DFT results

LaScNb₂O₈ (I4̄) was studied in PBE (remark: doubtful), where its electron effective mass equals 2.15 m_0.

CoVO₄ (Cmmm) (+2% biaxial strain in the (100) plane) was studied in PBE, where its a-axis length equals 6.187 Å, its unit-cell parameter b equals 6.445 Å, its c-axis length equals 2.895 Å, its density ρ equals 5.002 g cm⁻³, its average distance from each atom to its closest neighbor equals 1.897 Å and its shortest O–neighbor distance in the first coordination shell equals 1.883 Å.